First-principles data

Y5Mg4Ga (P4/mmm, No. 123) by r2SCAN -> shear modulus 29.2 GPa, Young's modulus 72.8 GPa, Poisson ratio 0.25, density 3.82 g/cm³, hydrostatic bulk modulus 48.1 GPa, universal anisotropy index 2.3
LaNiGe (P-6m2, No. 187) by r2SCAN -> shear modulus 25.9 GPa, Young's modulus 71.0 GPa, Poisson ratio 0.37, density 7.03 g/cm³, hydrostatic bulk modulus 91.4 GPa, universal anisotropy index 0.33
Ta4CoGe (P4/mcc, No. 124) by r2SCAN -> shear modulus 130 GPa, Young's modulus 327 GPa, Poisson ratio 0.25, density 14.7 g/cm³, hydrostatic bulk modulus 222 GPa, universal anisotropy index 0.01
SrLa2IrO6 (P21/c, No. 14) by r2SCAN -> shear modulus 40.9 GPa, Young's modulus 112 GPa, Poisson ratio 0.36, density 7.43 g/cm³, hydrostatic bulk modulus 135 GPa, universal anisotropy index 0.82
Cu2Fe2Ge4O13 (P21/m, No. 11) by r²SCAN+U -> shear modulus 47.1 GPa, Young's modulus 121 GPa, Poisson ratio 0.29, density 4.87 g/cm³, hydrostatic bulk modulus 87.1 GPa, universal anisotropy index 0.74
Fe2(TeO3)3 (Pnma) by r²SCAN+U -> shear modulus 34.7 GPa, Young's modulus 83.0 GPa, Poisson ratio 0.20, density 5.27 g/cm³, hydrostatic bulk modulus 44.8 GPa, universal anisotropy index 0.77
AgTeSe2 (Pmn21, No. 31) by r²SCAN+rVV10 -> shear modulus 12.4 GPa, Young's modulus 32.6 GPa, Poisson ratio 0.32, density 6.12 g/cm³, hydrostatic bulk modulus 27.4 GPa, universal anisotropy index 2.7
C5H10N2O (Cc, No. 9) by r²SCAN+rVV10 -> shear modulus 4.3 GPa, Young's modulus 11.5 GPa, Poisson ratio 0.34, density 1.23 g/cm³, hydrostatic bulk modulus 11.4 GPa, universal anisotropy index 1.7